## aminated m-HfO2(001) with 3.8 bridging NH2/nm² and 3.8 bridging OH/nm², tricarbonyl(trimethylenemethane)ruthenium adsorbed, 1.06 nm² periodic slab model
optB88-vdW//r2SCAN+rVV10 results
remark: not checked against measurements; a lower, reacted state exists; the slab has a lower form
adsorption energy for molecular (undissociated) adsorption, negative if favourable: -0.70 eV